Computed values

Crystal & Symmetry & Case & Method & Remark & Result \\
\hline
MoN₂Ti₂Zr & P2/m & oxygen incorporated on the nitrogen sublattice (next to 4 Ti and 2 Zr), 1 in 8 & DFT-r2SCAN & - & substitution energy E_sub -1.59 eV \\
antifluorite Mg₂Si & - & (311)-oriented surface, 5.7 Å film & DFT-r2SCAN & - & γ_surf 1.32 J/m2 \\
AlTi₅Zn₄ & P4/mmm & (110)-oriented surface, 4.0 Å film & DFT-PBEsol & - & magnetic moment 0.50 μ_B/atom \\
Ca₂Cr₃O₈ & C2/m & neutral oxygen vacancy (site 2 of 3), 26-atom cell & DFT-r2SCAN & doubtful: the average over energy may be far from the value at the Fermi level itself, and can even change the other way & DOS within ~0.4 eV of EF 0.287 states/eV per atom \\
SSc₂Si & R-3m & (11-20)-oriented surface, 7.4 Å film & DFT (LDA) & - & DOS within ~0.2 eV of EF 0.473 states/eV per atom \\
ordered Hf₀.₅Ti₀.₅N & P6₃/mmc & - & PBEsol+DMFT & - & largest persistent d-electron local moment in the paramagnet 0.000 μ_B; max. d-shell μ_inst 1.457 μ_B \\
SnHfSe3 & P21/m & sheet, 1 layer & N12-SX & - & theoretical minimum direct band gap 0.976 eV \\
CsH₃O₆P₂ & P-1 & sulfur incorporated on the phosphorus sublattice (site 2 of 2), 1 in 4 & DFT-HSE06 & doubtful & theoretical width of the largest electronic gap close to EF 2.419 eV \\
Al₂LaSc & Fm-3m & neutral aluminum vacancy, 64-atom cell, from the pure elements & DFT-PBEsol & - & E_form 1.33 eV \\
SnTeS4 & - & Ta substituting for Sn in a sheet, 1 in 12 & r2SCAN+rVV10 & - & E_vac − E_VBM 5.64 eV \\
La2AsTe & Pmmn & - & PET-OMAD-S (machine-learned potential) & - & incompressibility 63 GPa \\
AgBr₃ & R-3m & (11-20)-oriented surface, 8.4 Å film & SCAN & doubtful: it includes the strain energy of another functional's geometry & γ_surf 0.09 J/m2 \\
B11 TiAu & P4/nmm & (100) surface, 9.9 Å film & MS-B86bl & - & DOS within ~0.2 eV of EF 0.790 states/eV per atom \\
GeSc₅Te₅ & C2/m & (100)-oriented surface, 12.1 Å film & DFT-r2SCAN & - & average distance from each atom to its closest neighbor 2.782 Å; vertical distance between the film's topmost and bottommost nuclei 10.69 Å; min. internuclear distance 2.611 Å \\
Ru5Ir2Ni3 & P3m1 & - & MACE-MPA-0 (machine-learned potential) & - & incompressibility 288 GPa \\
NbS₇SeSn₃ & P3m1 & bismuth incorporated on the tin sublattice (site 3 of 3), 1 in 9 & r2SCAN+D3(BJ) & - & cell parameter a 3.627 Å; lattice constant c 23.97 Å; doped-site bond distance d_avg, averaged over the 6 nearest neighbours 2.700 Å; volume change per atom 0.893 % \\